B6Cr2V (P6/mmm); r²SCAN; average atomic basin volume of vanadium from Bader analysis 8.1 Å^3; average atomic basin volume of chromium from Bader analysis 8.2 Å^3; average atomic basin volume of boron from Bader analysis 7.6 Å^3
Na2CuMgCl5 (Cmc21); r²SCAN; volume per atom 21 Å3/atom
AuBaPRu (P4/nmm); HSE; calculated SOC-corrected band gap 0.00 eV
Ga2Sn2Y3 (Immm); r²SCAN; ρλ figure of merit along the worst transport axis 31.1 ×10⁻¹⁶ Ω m²
Ag3Ba2In (Cm); r²SCAN; C11 45.5 GPa; C12 26.4 GPa; C13 19.9 GPa; C22 61.9 GPa; C23 33.6 GPa; C33 50.8 GPa
CoMn5 (C2/m); r²SCAN; log-log slope of magnetic moment versus volume 0.64; inverse volume compressibility 95.3 GPa
CdCu2GeS2Se2 (C2); HSE; calculated E_gap 1.2 eV
Co3Ni2Pd (C2/m); r²SCAN; electronic density of states at the Fermi level N(E_F) 0.84 per eV per atom